According to DFT-r2SCAN, Ni10 P3 Sn5 (P1̄) has a n(P 3p) per atom summed over filled states of 3.8 and a barycentre of the filled part of the P 3p band referenced to the Fermi energy of -5.33 eV.
At the r²SCAN+U level, sanguite (potassium copper trichloride) shows a n(K 3p) per atom summed over filled states of 6.0, a centroid of the occupied K 3p PDOS (E_VBM = 0) of -11.59 eV, a n(Cu 3d) per atom summed over filled states of 9.3, a centroid of the occupied Cu 3d PDOS (E_VBM = 0) of -3.25 eV, a n(Cl 3p) per atom summed over filled states of 5.6 and a centroid of the occupied Cl 3p PDOS (E_VBM = 0) of -1.67 eV.
According to DFT-r2SCAN, Al1 Zr5 (Cm) has a n(Zr 4d) per atom summed over filled states of 3.1, a barycentre of the filled part of the Zr 4d band referenced to the Fermi energy of -1.50 eV, a n(Al 3p) per atom summed over filled states of 2.3 and a barycentre of the filled part of the Al 3p band referenced to the Fermi energy of -2.36 eV.
At the r²SCAN+rVV10 level, C₁₃H₂₃ClO (P2₁) shows a n(C 2p) per atom summed over filled states of 3.0, a centroid of the occupied C 2p PDOS (E_VBM = 0) of -3.98 eV, a n(H 1s) per atom summed over filled states of 0.7, a centroid of the occupied H 1s PDOS (E_VBM = 0) of -4.56 eV, a n(O 2p) per atom summed over filled states of 4.8 and a centroid of the occupied O 2p PDOS (E_VBM = 0) of -3.04 eV.
According to r²SCAN+rVV10, Ag1 B2 F8 (C2/m) has a n(Ag 4d) per atom summed over filled states of 9.3, a centroid of the occupied Ag 4d PDOS (E_VBM = 0) of -1.92 eV, a n(B 2p) per atom summed over filled states of 0.8, a centroid of the occupied B 2p PDOS (E_VBM = 0) of -5.05 eV, a n(F 2p) per atom summed over filled states of 5.5 and a centroid of the occupied F 2p PDOS (E_VBM = 0) of -2.88 eV.
According to r²SCAN+rVV10, Tl2LaCeSe4 (P2/m) has a n(Ce 5d) per atom summed over filled states of 1.7, a n(Ce 4f) per atom summed over filled states of 1.2, a centroid of the occupied Ce 4f PDOS (E_VBM = 0) of -0.23 eV, a n(Se 4p) per atom summed over filled states of 4.6 and a centroid of the occupied Se 4p PDOS (E_VBM = 0) of -2.69 eV.
According to DFT-r2SCAN, Cu1 Ga4 Ir5 (P4/mmm) has a n(Ga 4p) per atom summed over filled states of 2.2 and a barycentre of the filled part of the Ga 4p band referenced to the Fermi energy of -5.29 eV.
According to DFT-r2SCAN, Ga1 Pt1 U1 (P6̄2m) has a n(Ga 4s) per atom summed over filled states of 1.1, a barycentre of the filled part of the Ga 4s band referenced to the Fermi energy of -6.65 eV, a n(Ga 4p) per atom summed over filled states of 2.0 and a barycentre of the filled part of the Ga 4p band referenced to the Fermi energy of -3.08 eV.